Calculated properties

At the r²SCAN+rVV10 level, the band of the rock of CH3 bonded to Si (the highest in wavenumber of 3 such; 3 modes per cell) at the reacting site after the step Si-H* + SiMe3(NMe2) → Si-SiMe3* + HNMe2 on H–Si(111) (one Si–H bond per surface Si) (1.2 nm² surface cell) (remark: the product may have lower forms) shows an intensity-weighted band center in the harmonic approximation of 850 cm⁻¹ and a harmonic frequency ω of the deuterated analog (D for H) of 712 cm⁻¹.

At the r2SCAN level, C on Si's site next to Mg on Si's site in alpha-quartz SiO2 (P3221) (charge -2, C1 symmetry, local vibrational mode: the 3rd highest of 4, in a phonon gap) (remark: its lab check passed, but had no case like this) shows a mode frequency (harmonic) of 941 cm⁻¹ and a harmonic wavenumber ν̃ with the defect's carbon-12 atom replaced by carbon-13 of 936 cm⁻¹.